At the r²SCAN level, Li2CdGeO4 in No. 7 shows an E_form of -1.9 eV/atom. At the r²SCAN level, TlRh2O4 in P21/m shows a cell volume per atom of 15 A^3/atom. According to r2SCAN+rVV10, a (0001) slab of ZnGa3Ge2As3Te in No. 164 has an E_vac − E_F of 6.0 eV. According to HSE, YSc3S6 in Ia-3 has a calculated E_g of 2.6 eV. At the r²SCAN level, an interstitial H atom (H_i) in Co2IrPd6Pt in No. 123 shows a binding energy of a single interstitial H atom of 0.16 eV, a V(host + one H atom) − V(host) of 1.6 Å³, a change in total magnetization of the cell upon insertion of one H atom of -1.99 μB and a drop in the cell's total magnetization with one H atom added of 1.99 μB. At the r²SCAN level, a (20-1) slab of W3GaSi5 in No. 5 shows an E_surf of 2.1 J/m². At the r²SCAN level, Hf3VC3N in I4132 shows a cell volume per atom of 12 A^3/atom. According to r²SCAN, Cs2SnF4 in No. 139 has a mass per unit volume of 4.59 g/cc, a formation energy with respect to competing phases of 101 meV per atom and a cohesive energy of the solid of 3.82 eV/atom. At the HSE level, MgSe in No. 10 shows a calculated E_g (direct) of 2.89 eV and a calculated band gap with SOC of 2.82 eV. As measured, MgSe (zinc blende, F-43m) has a band gap of 4.05 eV (300 K). At the PET-MAD, on structures that it relaxed and DFT didn't level, a (112) slab of LaRu2ZnP in No. 129 (remark: on (112), next to La, Ru and Zn) shows an activation energy for dissociative chemisorption of N2(g) (ML potential energies and geometries) of 1.43 eV, a N2 dissociation barrier from the adsorbed state, with energies and relaxed structures from a machine-learned interatomic potential of 2.28 eV, a transition-state energy for N2 dissociation (MLIP energies and geometries) of 1.43 eV and a N2 dissociation final-state energy E_FS (adjacent fragments, ML potential energies and geometries) of -0.66 eV. At the r2SCAN+U level, CuMg8Mn7O24 in P-1 shows a cell volume per atom of 10 A^3/atom. According to r2SCANh, TlAg16Ga7B8O32 in No. 1 has a cell volume per atom of 11 A^3/atom.